La2RhNiB2N2 [P-4m2], neutral Ni vacancy, 32-atom cell, from the pure elements; PBEsol; E_form 2.27 eV
CaLa2Se4 [P2/m], neutral Ca-on-La antisite (site 1 of 2), 28-atom cell, from the pure elements; r2SCAN; E_form 2.12 eV
CdZn7SeTe7 [P1, triclinic], neutral vacant Zn site (site 1 of 7), 32-atom cell, from the pure elements; PET-OMat-S (machine-learned potential); E_form 2.08 eV
Sr14CaMg [P4/mmm, tetragonal], neutral vacant Sr site (site 4 of 5), 32-atom cell, from the pure elements; r2SCAN; E_form 1.20 eV
Zr3PtCu2Al3 [P31m], neutral Pt-on-Al antisite, 27-atom cell, from the pure elements; r2SCAN+SOC; E_form 0.11 eV
WMo2S6 [Cm, monoclinic], neutral vacant S site (site 2 of 4), 36-atom cell, from the pure elements; rev-vdW-DF2 (remark: doubtful: it includes the strain energy of another functional's geometry); E_form 3.19 eV
Ag2GeTe3 [Cm], neutral Te-on-Ge antisite, 30-atom cell, from the pure elements; LDA (remark: doubtful: it includes the strain energy of another functional's geometry); E_form 0.85 eV
Mg3CuAl3Ge2 [P31m, trigonal], neutral Ge antisite on the Mg site, 27-atom cell, from the pure elements; SG4 (remark: doubtful: it includes the strain energy of another functional's geometry); E_form 0.73 eV
InAl5P4As2 [Pm, monoclinic], neutral vacant P site (site 2 of 4), 24-atom cell, from the pure elements; PBEsol; E_form 3.82 eV
Mg2OS [Pmmn, orthorhombic], neutral S interstitial, 32-atom cell, from the pure elements; PBEsol; E_form 2.35 eV
Pb2Cd5Te7 [P1, triclinic], neutral vacant Cd site (site 1 of 5), 28-atom cell, from the pure elements; TM (remark: doubtful: it includes the strain energy of another functional's geometry); E_form 1.54 eV
Mg3YCu8 [P1, triclinic], neutral vacant Cu site (site 3 of 4), 36-atom cell, from the pure elements; MS-B86bl (remark: doubtful: it includes the strain energy of another functional's geometry); E_form 1.24 eV